Formula & Space group & System & Theory & Remark & Static relative permittivity & measured \\
\hline
BaSrSnS4 & Ama2 & - & DFT (PBEsol) & - & 11.0 & - \\
SrBeSbH & P3m1 & - & r2SCAN+D4 & - & 13.1 & - \\
lutetium hafnate pyrochlore & - & - & r2SCAN+D3(BJ) & - & 49.2 & - \\
NaAgC₂ & P4/mmm & - & DFT (PBEsol) & - & 6.3 & - \\
BaScGeF & P4/nmm & - & r2SCAN+D3(BJ) & doubtful & 17.6 & - \\
BaBiO₂Br & I4mm & - & r2SCAN+D3(BJ) & - & 18.5 & - \\
K2SrOsO6 & Fm-3m & - & DFT (PBEsol) & doubtful & 21.4 & - \\
LuScAs₂O₈ & I4̄m2 & - & DFT (PBEsol) & - & 12.2 & - \\
Na₃Ba₂CaP₂Sb & Amm2 & - & r2SCAN+D4 & - & 21.2 & - \\
GaAl3As3Sb & Pmm2 & - & DFT (PBEsol) & doubtful & 13.3 & - \\
wolframite-type MgWO4 & P2/c & +3.38% shear strain between [100] and [010] & DFT (PBEsol) & - & 13.8 & unstrained MgWO4 (P2/c): static permittivity = 18 (298 K, eps22 component, 5-500 kHz) \\
defect chalcopyrite cadmium aluminum selenide & I4̄ & - & SOGGA & - & 9.3 & - \\
BeCd₂O₃ & Imm2 & using the BeMg₂O₃ cell parameters & DFT (r2SCAN) & doubtful & 8.0 & - \\
MgAl2O4 spinel & Fd-3m & +2% uniaxial strain along [110], other dimensions held & DFT (PBEsol) & - & 8.7 & unstrained MgAl2O4 (spinel, Fd-3m): static permittivity = 8.4 (single crystal, 100 Hz to 100 kHz) \\
Ba4PoTe3 & Pm-3m & +2.4% biaxial strain in the (001) plane, other dimensions held & DFT (PBEsol) & - & 14.4 & - \\
Cs₂LiAlCl₆ & Fm3̄m & under 1 GPa & r2SCAN+D4 & - & 12.1 & - \\
ScZn₃InO₆ & R3m & - & DFT (PBEsol) & doubtful & 21.4 & - \\
CsMgBeCl₅ & P1 & - & DFT (PBEsol) & - & 6.0 & - \\
Sc₃In₃Ga₂N₈ & P2/m & - & DFT (PBEsol) & - & 71.6 & - \\
RbSnAlF₆ & P1 & - & DFT (PBEsol) & - & 17.1 & - \\
K₂CdGeSe₄ & I4̄2m & - & r2SCAN+D3(BJ) & - & 8.6 & - \\
Ga₂O₃ (gallia) & R3̄ & - & DFT (PBEsol) & - & 14.5 & Ga2O3 (C2/m): static permittivity = 10 (approximate) \\
Al6PAs4Sb & Pmm2 & - & DFT (PBEsol) & doubtful & 11.8 & - \\
Cd₂Zr₃O₈ & C2/m & - & DFT (PBEsol) & - & 19.1 & - \\
IrTaO₄ & I4₁md & - & DFT (PBEsol) & doubtful & 22.4 & - \\
Cd₂SnGeP₄ & I4̄ & - & DFT (PBEsol) & doubtful & 15.5 & - \\
CsHS (cesium hydrogen sulfide) & P2₁/m & (010) biaxial strain, ε = +0.5% & DFT (r2SCAN) & - & 6.5 & - \\
BaHfP2O8 & P-3m1 & -1.5% biaxial strain in the (0001) plane & DFT (PBEsol) & - & 13.1 & - \\
MgBe₃O₄ & Cm & - & DFT (PBEsol) & - & 8.5 & - \\
K4SeTe & R-3m & - & DFT (PBEsol) & - & 6.2 & - \\
Si & P43212 & - & DFT (r2SCAN) & - & 19.2 & Si (Fd-3m): static permittivity = 12 (intrinsic) \\
Sr₂IrH₅ & I4mm & - & SOGGA & doubtful & 14.1 & - \\